Calculated properties

In the lab, BeS (F-43m) shows a band gap of 5.5 eV. According to GGA-PBEsol, wurtzite BeS (P63mc) has a theoretical band gap of 3.45 eV.

According to GGA-PBEsol, TiTaNb2Co8 intermetallic (#160) ((0001) biaxial strain, ε = -3%) has a theoretical band gap of 0.00 eV.

According to HSE, In8P3As5 (#6) has a theoretical band gap of 0.72 eV.

As measured, AlPO4 (phase not stated) has an optical gap of 8.1 eV. At the HSE06@PBE level, aluminum phosphate (#82) shows a theoretical band gap of 7.66 eV.

According to RPBE, the niobium sulfide Nb2S5 (#59) has a theoretical band gap of 0.00 eV.

According to GGA-PBEsol, Mg4SeTe3 (#115) has a theoretical band gap of 2.11 eV.

According to DFT-LDA, SrCa6Sn intermetallic (#123) has a theoretical band gap of 0.00 eV.

At the HSE06@PBE level, In2ClI (#38) shows a theoretical band gap of 1.37 eV.

At the HSE06@PBE level, InGaPAs (#24) shows a theoretical band gap of 1.13 eV.

At the r²SCAN0 level, ScBiO2Te (#107) ((110) biaxial strain, ε = -2%) shows a theoretical band gap of 2.21 eV.

According to HSE, SrGaGeH (#156) has a theoretical band gap of 0.99 eV.

At the r²SCAN level, YInSc8Ga2N12 (#12) shows a theoretical band gap of 0.83 eV.

At the RPBE level, ilmenite (TiFeO3) shows a theoretical band gap of 0.00 eV.

At the GGA-PBEsol level, Cs2AuGaCl6 (Fm-3m) (on the lattice of Rb2AuGaCl6) shows a theoretical band gap of 0.00 eV.

According to GGA-PBEsol, SrNbSbS6 (#149) has a theoretical band gap of 0.00 eV.

In the lab, unstrained HgSe (F-43m) shows a band gap of 0.0 eV (zero-gap material). According to GW (G0W0@PBE), cinnabar-type mercury selenide (#154) ((0001) biaxial strain, ε = +1.5%) has a theoretical band gap of 1.20 eV.

At the DFT-LDA level, the cobalt zinc sulfide CoZnS2 (#8) shows a theoretical band gap of 0.00 eV.

According to HSE06@PBE, Zn2SiGeP4 (Pc) has a theoretical band gap of 1.78 eV.

At the GLLB-SC level, the aluminum indium phosphide Al3InP4 (#215) ((001) biaxial strain, ε = +1%) shows a theoretical band gap of 2.81 eV.

At the DFT-LDA level, Cd3Hg3Be5ZnS12 (P31m) shows a theoretical band gap of 0.68 eV.

At the r²SCAN+rVV10 level, Al4P3As (#38) shows a theoretical band gap of 1.62 eV.

According to vdW-DF-cx, the potassium lanthanum zirconium oxide KLaZr2O6 (#38) has a theoretical band gap of 3.16 eV.

In experiments on unstrained Bi2Pd (β, I4/mmm), the band gap is 0 eV (a metal, no gap). According to PBE+D3(BJ), Bi2Pd intermetallic (#139) (-3.6% strain applied along the [110] axis) has a theoretical band gap of 0.00 eV.

At the GGA-PBEsol level, a 2D sheet of HfPtS2Se2 shows a theoretical band gap of 0.43 eV.